PET-MAD-S 1.6 (machine-learned potential) gives NaLiRaSnTe<sub>4</sub> in I-4 a Voigt–Reuss–Hill shear modulus of 9.43 GPa, a VRH-averaged elastic modulus E of 24.78 GPa, a c<sub>11</sub> of 41.60 GPa, a c<sub>12</sub> of 19.08 GPa, a c<sub>13</sub> of 14.90 GPa and a c<sub>33</sub> of 25.90 GPa. DFT (r2SCAN) gives Hf<sub>2</sub>ScN in P6<sub>3</sub>/mmc ((10-10) biaxial strain, ε = +3%) a cell length c of 16.13 Å, a density of 9.396 g/cm^3, a mean nearest-neighbor separation of 2.476 Å, a min. Hf–1NN distance of 2.232 Å, a largest Hf–ligand distance in the first coordination shell of 2.292 Å and an ε<sub>zz</sub> (z normal to the (10-10) plane) of -1.554 %. DFT (PBEsol) gives Rb<sub>3</sub>K<sub>2</sub>LiP<sub>2</sub> in R-3m a lowest zone-center optical phonon frequency (negative if imaginary) of 38.02 cm-1. GAM gives HfAu<sub>4</sub>Zn in C2/m a mean density of states in a window of roughly ±0.2 eV centred on E<sub>F</sub> of 0.344 states/eV per atom. mBEEF predicts that Y<sub>4</sub>AlSb<sub>5</sub> in I4/m has a mean density of states in a window of roughly ±0.2 eV centred on E<sub>F</sub> of 0.270 states/eV per atom. SCAN+rVV10 predicts that trigonal selenium (+4.5% shear deformation between [11-20] and [0001]) (remark: doubtful: it relaxed to a cell whose proportions differ from the given one's by over 8%) has a m<sub>e</sub>* of 0.21 m₀. DFT (r2SCAN) predicts that YCu<sub>7</sub>O<sub>12</sub> in Im-3 has a unit-cell parameter a of 7.236 Å, a density of 6.361 g/cm^3 and a mean nearest-neighbor separation of 1.914 Å. DFT (r2SCAN) predicts that Ag2CuSnSe4 in I-4 has a mean density of states in a window of roughly ±0.2 eV centred on E<sub>F</sub> of 0.625 states/eV per atom. SG4 predicts that Sc<sub>4</sub>CoCu<sub>2</sub>Ga in R-3m has a mean density of states in a window of roughly ±0.2 eV centred on E<sub>F</sub> of 0.642 states/eV per atom. PET-OMAD-S (machine-learned potential) predicts that Hf<sub>4</sub>TeS in Amm2 has an atomic volume of 20.9 Å3/atom. PBEsol+SOC gives Ni2MnGa in I4/mmm a max. atomic spin moment m<sub>s</sub> of 3.201 μ_B and a largest absolute orbital contribution to an atom's magnetic moment of 0.030 μ_B. As measured, Ni2MnGa (tetragonal martensite) has an ordered moment of 2.83 μB (for Mn, extrapolated to 0 K by fit, polarised neutron scattering). v2-sregTM predicts that NbSe<sub>2</sub> (niobium diselenide) in P6<sub>3</sub>/mmc ((0001) biaxial strain, ε = -3%) has a mean density of states in a window of roughly ±0.4 eV centred on E<sub>F</sub> of 0.583 states/eV per atom. DFT (PBEsol) gives CuMoSe<sub>4</sub> in P1 (P1 configuration, 67% heteroatomic pairs) an E<sub>form</sub> of -0.18 eV atom⁻¹. DFT (PBEsol) predicts that La<sub>2</sub>AgAuO<sub>4</sub> in P-1 (uniaxial strain ε = -1% along [010]) has a total energy per atom referenced to zero strain of 0.531 meV per atom and a uniaxial tensile stress (negative in compression) of -0.832 GPa. MACE-MPA-0+D3(BJ) (machine-learned potential) gives HP1-silicon disulfide (uniaxial strain ε = -1.2% along [001]) a total energy per atom referenced to zero strain of 0.707 meV per atom and a uniaxial tensile stress (negative in compression) of -0.798 GPa. DFT (LDA) predicts that Pd<sub>2</sub>AuCoSn<sub>4</sub> in P-3m1 (remark: doubtful: it includes the strain energy of another functional's geometry) has an E<sub>form</sub> of -0.34 eV atom⁻¹. HSE06+D3 gives C<sub>22</sub>H<sub>24</sub>S<sub>2</sub> in P-1 (at 2 GPa) a unit-cell parameter a of 4.280 Å, a b-axis lattice constant of 7.610 Å, a cell length c of 12.26 Å, a density of 1.478 g/cm^3, a mean nearest-neighbor separation of 1.164 Å and a min. H–1NN distance of 1.081 Å. DFT (r2SCAN) gives LaMnTiGe<sub>2</sub> in I-4m2 (remark: doubtful) a lowest zone-center optical phonon frequency (negative if imaginary) of 112.0 cm-1. DFT (PBEsol) gives Sc<sub>5</sub>PtAg<sub>4</sub> in P4/mmm (remark: without LO-TO splitting) a maximum zone-center phonon frequency (no LO-TO splitting) of 263 cm-1. SOGGA gives VPd<sub>5</sub> in Cmmm ((100) biaxial strain, ε = -0.8%) a net magnetic moment μ of 0.07 Bohr magnetons per atom. DFT (PBEsol) gives CaP<sub>2</sub>GeO<sub>6</sub> in R-3 (remark: doubtful: the cell's symmetry or starting geometry may have kept it from a lower structure) a Voigt–Reuss–Hill shear modulus of 24.58 GPa, a VRH-averaged elastic modulus E of 65.78 GPa, a c<sub>11</sub> of 134.1 GPa, a c<sub>12</sub> of 71.21 GPa, a c<sub>13</sub> of 58.33 GPa and a c<sub>33</sub> of 57.73 GPa. DFT (r2SCAN) predicts that B<sub>4</sub>AlP<sub>3</sub>As<sub>2</sub> in Imm2 has a longitudinal sound velocity v<sub>l</sub> (polycrystalline) of 8.844 km/s, a transverse acoustic velocity v<sub>T</sub> in polycrystalline form of 5.575 km/s and an elastic-constant Debye temperature T<sub>D</sub> of 756.4 K. rev-vdW-DF2 predicts that MnRuCl<sub>6</sub> in C2/m has an E<sub>form</sub> of -0.83 eV atom⁻¹. DFT (PBEsol) gives Ru<sub>2</sub>As<sub>2</sub>TeSe in P-1 (at the lattice parameters of Fe<sub>2</sub>As<sub>2</sub>TeSe) (remark: doubtful) an orientationally averaged effective hole mass (harmonic average) of 0.469 m₀. r²SCAN+rVV10 predicts that V2Mn3CoPb2 in R3m has an E<sub>form</sub> of 0.45 eV atom⁻¹. DFT (r2SCAN) gives WZn<sub>12</sub> in Im-3 a mean density of states in a window of roughly ±0.4 eV centred on E<sub>F</sub> of 0.269 states/eV per atom. hybrid DFT (HSE06) predicts that K<sub>3</sub>Na<sub>2</sub>AuO<sub>2</sub>Te in P-4m2 has a calculated direct band gap of 2.864 eV and an orientationally averaged effective hole mass (harmonic average) of 1.099 m₀. optB88-vdW gives Ag3ZrSe4 in Pmm2 a mean density of states in a window of roughly ±0.4 eV centred on E<sub>F</sub> of 0.418 states/eV per atom. hybrid DFT (HSE06) gives Ni<sub>2</sub>Nb<sub>2</sub>Si<sub>3</sub>Ge in P4mm (at the lattice parameters of Ni<sub>2</sub>Mo<sub>2</sub>Si<sub>3</sub>Ge) a calculated band-gap energy of 0.00 eV. DFT (PBEsol) gives Zr<sub>2</sub>Cr<sub>2</sub>CN<sub>3</sub> in Imm2 (spins antiparallel between neighbouring (001) planes) an atomic volume of 10.4 Å3/atom. SevenNet-l3i5 (machine-learned potential) gives Cd2GeO4 in Pbam (on the lattice of Cd2SnO4) a B<sub>0</sub> of 89 GPa. DFT (r2SCAN) predicts that Ta3Ti3WIr5 in Cmm2 (at 5 GPa) has a mean density of states in a window of roughly ±0.4 eV centred on E<sub>F</sub> of 0.592 states/eV per atom.